Q: What does MACE-MPA-0 (machine-learned potential) give for orthorhombic Mn₃Fe₃PdNi intermetallic [Cmme, no. 67]?
A: The bulk modulus is 138 GPa.

Q: What does DFT (PBEsol) give for GaInS2 [R-3m]?
A: The bulk modulus is 60 GPa.

Task: estimate the PET-OMAD-S (machine-learned potential) result for Ca5In4Al [P4/mmm].
Answer: bulk modulus 38 GPa

Q: What does PET-OMat-S (machine-learned potential) give for orthorhombic hafnium zirconium nitride (HfZr₂N) [Cmc2₁, no. 36]?
A: The bulk modulus is 126 GPa.

Q: What does PET-OMat-S (machine-learned potential) give for tetragonal RuMnIr₆ intermetallic [P4/mmm, no. 123]?
A: The bulk modulus is 276 GPa.

Task: estimate the DFT (PBEsol) result for rhombohedral caesium hexafluoroosmate(V) (CsOsF₆) [R3̄m, no. 166].
Answer: bulk modulus 15 GPa

When Np (α, Pnma) is measured, the bulk modulus is 118 GPa (298 K, high-pressure X-ray diffraction).
Task: estimate the LDA+SOC result for Np [Im-3m].
Answer: bulk modulus 206 GPa

Q: What does EAM (force field) give for trigonal Pt₂Cu₄Al₉ intermetallic [P3̄m1, no. 164] (remark: doubtful: it relaxed to a cell whose proportions differ from the given one's by over 8%)?
A: The bulk modulus is 87 GPa.

Task: estimate the PET-MAD-S 1.6 (machine-learned potential) result for orthorhombic GaBSbAs [Pmm2, no. 25].
Answer: bulk modulus 78 GPa

Q: What does EAM (force field) give for tetragonal TaW₄ intermetallic [I4/m, no. 87]?
A: The bulk modulus is 280 GPa.

Q: What does SevenNet-0 (machine-learned potential) give for orthorhombic zirconium niobium oxide (ZrNbO₄) [Pmmm, no. 47]?
A: The bulk modulus is 200 GPa.

Task: estimate the SevenNet-l3i5 (machine-learned potential) result for tetragonal Co₂MnGa intermetallic [P4/mmm, no. 123] (P4/mmm (form 1) before relaxation) (remark: doubtful: it relaxed to a cell whose proportions differ from the given one's by over 8%).
Answer: bulk modulus 179 GPa

Task: estimate the MACE-MPA-0 (machine-learned potential) result for monoclinic Au₂Co₂TeO₆ [C2/m, no. 12].
Answer: bulk modulus 80 GPa

Q: What does MACE-MPA-0 (machine-learned potential) give for Ga7NP6 [R3m]?
A: The bulk modulus is 80 GPa.

Q: What does DFT (PBEsol) give for Ba6MgAg [I4/mmm]?
A: The bulk modulus is 13 GPa.

Q: What does DFT (PBEsol) give for cubic Zr₆InBi intermetallic [Pm3̄, no. 200]?
A: The bulk modulus is 106 GPa.

Q: What does CHGNet 0.3.0 (machine-learned potential) give for monoclinic strontium osmium zinc oxide (Sr₂OsZnO₆) [C2/m, no. 12]?
A: The bulk modulus is 128 GPa.

Task: estimate the DFT (PBEsol) result for tetragonal In₄GeSb₂Se [I4̄2m, no. 121].
Answer: bulk modulus 44 GPa

Q: What does DFT (r2SCAN) give for hexagonal Cu₆AuSn intermetallic [P6̄m2, no. 187]?
A: The bulk modulus is 142 GPa.

Q: What does PET-OMat-S (machine-learned potential) give for rhombohedral Al₂SbBi [R3̄m, no. 166]?
A: The bulk modulus is 56 GPa.

Q: What does MACE-MPA-0 (machine-learned potential) give for Pd6Ag2B [Fm-3m]?
A: The bulk modulus is 126 GPa.

Task: estimate the DFT (r2SCAN) result for rhombohedral WPt₃ intermetallic [R3̄m, no. 166].
Answer: bulk modulus 278 GPa

Q: What does PET-MAD-S 1.6 (machine-learned potential) give for Fr2KInCl6 [Fm-3m]?
A: The bulk modulus is 22 GPa.

Task: estimate the DFT (r2SCAN) result for tetragonal CrZn intermetallic [P4/nmm, no. 129] (keeping the CrAl lattice).
Answer: bulk modulus 149 GPa

Task: estimate the DFT (r2SCAN) result for NaHSe [P21/m].
Answer: bulk modulus 20 GPa

Task: estimate the MACE-MPA-0 (machine-learned potential) result for tetragonal Hf₅Fe₄Ga intermetallic [P4/mmm, no. 123].
Answer: bulk modulus 130 GPa

Task: estimate the DFT (PBEsol) result for orthorhombic CsRb₃P₂F₁₀ [Pmm2, no. 25].
Answer: bulk modulus 18 GPa

Q: What does PET-OMat-S (machine-learned potential) give for RuPt2Ni2Al5 [P4mm]?
A: The bulk modulus is 174 GPa.

Q: What does DFT (PBEsol) give for tetragonal Rh₃Ni₅ intermetallic [I4̄m2, no. 119]?
A: The bulk modulus is 242 GPa.

Q: What does r2SCAN+rVV10 give for trigonal Co₃NiAl₄ intermetallic [P3m1, no. 156]?
A: The bulk modulus is 133 GPa.

Task: estimate the PET-MAD-S 1.6 (machine-learned potential) result for Fr2PdH4 [I4/mmm].
Answer: bulk modulus 11 GPa

Q: What does optPBE-vdW give for AlSF [P-1]?
A: The bulk modulus is 27 GPa.